According to DFT-r2SCAN, Mg3Si2Th4 (Amm2, orthorhombic) has a total magnetic moment per atom of 0.00 μ_B/atom.
According to DFT-r2SCAN, Y3Sc3MoSb2 (P-62m) has a modulus of rigidity of 46 GPa and an elastic modulus (E) of 113 GPa.